First-principles data

[SCAN+rVV10] W₃Cr (110) surface [Fm3̄m, cubic], 6.5 Å thick film (remark: doubtful: it includes the strain energy of another functional's geometry): E_surf = 3.82 J/m^2
[SevenNet-l3i5 (machine-learned potential)] ErCuGe [P6₃mc, hexagonal]: cell volume per atom = 18.5 Å³/atom
[DFT-r2SCAN] YTaO₄ (110) surface [I4₁md, tetragonal], 4.9 Å thick film: EA = 3.01 eV
[DFT-r2SCAN] Sc₂Al [P6₃/mmc, hexagonal], In(Al), x_In = 25%: unit-cell parameter a = 4.930 Å, c = 6.205 Å, mean distance between the dopant and its 11 nearest neighbours = 3.132 Å, volumetric strain based on volume per atom = 2.195 %
[r2SCAN+SOC] WTi₅C₄Si₂ [P3m1, trigonal], Ga(Si) (next to 6 Ti), on 1 of 8 sublattice sites (remark: doubtful: it includes the strain energy of another functional's geometry): ΔE_sub = 0.00 eV
[DFT-HSE06] Rb₂NbO₃F, (100)-oriented slab, thickness of about 10 Å, with substitution of the outermost Rb by Cs: calculated smallest direct gap = 2.484 eV
[DFT-PBEsol] Hf3TaNi2 [Fmm2], (110) surface, 4.4 Å film: E_surf = 2.22 J/m^2
[DFT-r2SCAN] TaSn2 [I4/mcm], Al substituting for Sn, 1 in 16: N(E) within ~0.4 eV of E_F = 0.458 states/eV per atom
[PET-OMat-S+D3(BJ) (machine-learned potential)] Zr₂PdS₄ [I4₁/amd, tetragonal], neutral Sᵢ, relative to the pure elements, supercell of 28 atoms: ΔE_f = 0.56 eV
[DFT-PBEsol] Y₃Sc₂InN₆ [Cm, monoclinic]: calculated largest gap near E_F = 0.559 eV, calculated gap between the highest occupied and lowest unoccupied levels = 0.559 eV
[DFT-r2SCAN] Co₃NiCu₃ [Imm2, orthorhombic] (remark: without LO-TO splitting): highest phonon wavenumber at q = 0 (without LO–TO splitting) = 266 cm⁻¹
[PET-MAD-S 1.6 (machine-learned potential)] YPd [P2₁/m, monoclinic]: cell volume per atom = 22.4 Å³/atom
[MS-B86bl] IrCuAl₂ [Cmme, orthorhombic], neutral Al(Ir), relative to the pure elements, supercell of 32 atoms (remark: doubtful: it includes the strain energy of another functional's geometry): ΔE_f = 4.33 eV
[DFT-HSE06] spinel Mg₂VO₄, Na(Mg), on 1 of 8 sublattice sites: electron spin polarization in an energy window around E_F = 100 %, cell spin magnetic moment = 3 Bohr magnetons
[DFT-HSE06] HfTa₄C₅ (001) surface [I4/m, tetragonal], 6.7 Å thick film: calculated band gap = 0.00 eV
[r2SCAN+D3(BJ)] Ti₄MoSi₃ [Cmmm, orthorhombic], neutral Si(Mo), relative to the pure elements, supercell of 32 atoms: ΔE_f = 0.61 eV